We ran r2SCAN on SnBe₂GeP₄ (No. 82) and found that its formation energy is -0.31 eV per atom.

When Mo₂W₂V₇ (No. 12) is calculated with r2SCAN, the formation energy is -0.08 eV per atom.

We ran r2SCAN on InBi (P4/nmm) and found that its formation energy is -0.03 eV per atom.

When Ta₅GeB₂ (No. 140) is calculated with r2SCAN, the formation energy is -0.66 eV per atom.

When InPtYb (No. 189) is calculated with r2SCAN, the formation energy is -1.04 eV per atom.

We ran PBEsol on ThCr2Si2-type Co₂SrSi₂ and found that its formation energy is -0.58 eV per atom.

We ran rev-vdW-DF2 on In₂CdF₄ (No. 139) and found that its formation energy is -2.00 eV per atom.

When GaTi₃N (No. 63) is calculated with r2SCAN, the formation energy is -1.18 eV per atom.

When PdP₂ (No. 15) is calculated with HSE06, the formation energy is -0.57 eV per atom.

When BaAs2P (C2/m) is calculated with r²SCAN+rVV10, the formation energy is -0.80 eV per atom.

We ran r2SCAN on PdV₂C (No. 194) and found that its formation energy is -0.48 eV per atom.

We ran r2SCAN on Ca₁₀Si₃O₂₄S₃F₂ (No. 6) and found that its formation energy is -2.98 eV per atom.